* GeSi3C3Sn (No. 156), V_C^{×} (site 2 of 6), 48 atoms per supercell: HSE density of states within about 0.4 eV of the Fermi level 0.100 states/eV per atom
* ZrNbCo4 (F-43m), Ta substituting for Zr, 1 in 4: HSE (remark: doubtful: it includes the strain energy of another functional's geometry) substitution energy -0.1 eV
* scandium cobalt arsenide Sc2CoAs (No. 38), (110)-oriented surface, 7.8 Å thick film: r²SCAN mean distance to the nearest neighbour 2.514 Å, distance between the film's outermost nuclei 6.729 Å, shortest distance between two atoms 2.366 Å
* intermetallic CrIr3 (0001) surface (No. 194), 4.3 Å thick film: vdW-DF-C09 density of states within about 0.2 eV of the Fermi level 1.434 states/eV per atom, spin polarisation near the Fermi level 37.42 %, largest spin moment on one atom 2.442 μB
* manganese gallium germanide MnGaGe (No. 129), Al_Ga, 1 of 8 replaced: r²SCAN density of states within about 0.4 eV of the Fermi level 0.429 states/eV per atom, spin polarisation near the Fermi level 19.58 %, net spin moment of the cell 19.83 μB, largest spin moment on one atom 2.832 μB
* strontium copper arsenide SrCuAs (No. 187): PET-MAD-S 1.6 (machine-learned potential) bulk modulus 58 GPa
* MgSc2GeO6 (No. 146): HSE calculated widest gap near the Fermi level 6.299 eV, calculated gap between filled and empty levels 6.299 eV
* uranium copper phosphide UCu2P2 (No. 164), (11-20)-oriented surface, 7.7 Å thick film: DFT-LDA (remark: doubtful: it includes the strain energy of another functional's geometry) surface energy 1.5 J/m2
* platinum telluride Pt8Te (No. 139), V_Pt^{×} (next to 11 Pt and 1 Te), 27 atoms per supercell: GGA-PBEsol density of states within about 0.4 eV of the Fermi level 0.935 states/eV per atom
* Cd2GeAs4 (No. 62): r²SCANh (remark: doubtful: the k-points may have missed a band edge, or a crossing of bands) calculated widest gap near the Fermi level 0.967 eV, calculated gap between filled and empty levels 0.967 eV
* intermetallic ZrCuGa (010) surface (No. 62), 6.2 Å thick film: GGA-PBEsol surface energy 2.0 J/m2
* Cd4SnGeO8 (No. 12), V_O^{×} (next to 3 Cd and 1 Sn), 28 atoms per supercell: HSE calculated widest gap near the Fermi level 1.050 eV, calculated gap between filled and empty levels 1.050 eV
* LaScNiP2 (P63mc), (10-10) surface, 6.9 Å film: MACE-MPA-0 (machine-learned potential) surface energy 1.4 J/m2
* intermetallic Y3PtZn2 (No. 164): r²SCAN volume 22 Å³/atom
* intermetallic Pt3RhAl4 (No. 229): r²SCAN density 11.71 g/cm³, mean distance to the nearest neighbour 2.637 Å, lattice constant a 6.090 Å, mean distance from Rh to its 8 nearest neighbours 2.637 Å, mean distance from Pt to its 8 nearest neighbours 2.637 Å
* InGa3P2As2 (No. 160), Sb_As (site 1 of 4), 1 of 12 replaced: GGA-PBEsol calculated gap between filled and empty levels 0.185 eV
* hafnium tantalum niobium carbide HfTaNb2C4 (No. 160), (11-20)-oriented surface, 7.9 Å thick film: r²SCAN+SOC work function 3.7 eV
* MgInBi (F-43m), (110) surface, 7.4 Å film: GGA-PBEsol surface energy 0.5 J/m2
* ZrCoBC (100) surface (No. 129), 5.0 Å thick film: r²SCAN mean distance to the nearest neighbour 1.810 Å, distance between the film's outermost nuclei 3.391 Å, shortest distance between two atoms 1.486 Å
* intermetallic Nb2Mn3Rh (No. 194), Nb_Rh^{×}, 36 atoms per supercell: r²SCAN+rVV10 density of states within about 0.4 eV of the Fermi level 1.057 states/eV per atom
* 1T-SnSSe, 2D sheet, 1-layer-thick film: PET-MAD-S 1.6 (machine-learned potential) (remark: doubtful: it includes the strain energy of another functional's geometry) formation energy -0.4 eV/atom
* Zr4PtGa (I422), Y substituting for Zr, 1 in 16: rev-vdW-DF2 (remark: doubtful: it includes the strain energy of another functional's geometry) substitution energy 0.3 eV
* gallium (010) surface (No. 63), 8.0 Å thick film: TM calculated band gap 0.0 eV; vs measured: bulk Ga (phase not stated): band gap = 0 eV (a metal, no gap)
* IrRh3Cu3 (P63/m): GGA-PBEsol (remark: without LO-TO splitting) highest zone-center phonon frequency 247 cm-1
* ZrRhAl5 (P4/mmm), neutral Rh interstitial, 28-atom cell: r²SCAN largest shift of a host atom 0.052 Å
* BaSrPbS4 (P21/m): r²SCAN onset of strong absorption (10 per μm) 2.577 eV, reflectance at 589 nm 20.95 %, refractive index at 589 nm 2.651, extinction coefficient at 589 nm 0.289, refractive index at 193 nm 2.058, extinction coefficient at 193 nm 1.614
* bismuth indium sulfide BiInS3 (No. 62), (001)-oriented surface, 19.5 Å thick film: GGA-PBEsol surface energy 0.1 J/m2
* thallium nitrite (10-10) surface (No. 152), 15.9 Å thick film: HSE (remark: doubtful: the cells may differ in a second way, such as a distortion that only some of them made, so their differences needn't come from the stated change) distance between the film's outermost nuclei 16.10 Å
* ordered Ga0.125Al0.875N (No. 38), V_Ga^{×}, 64 atoms per supercell: HSE (remark: doubtful: the run may have ended in a false, metastable or unconverged electronic or spin state) calculated widest gap near the Fermi level 4.038 eV
* trimanganese silicide (No. 123): PBEsol+DMFT largest lasting moment of a d shell in the paramagnet 1.780 μB, largest instantaneous moment of a d shell 2.477 μB
* strontium hafnium sulfide Sr2Hf3S8 (No. 12), Cl_S (site 1 of 3), 1 of 16 replaced: r²SCAN substitution energy 0.5 eV
* intermetallic Ir2Pt (0001) surface (No. 164), 20.0 Å thick film: HISS work function 5.5 eV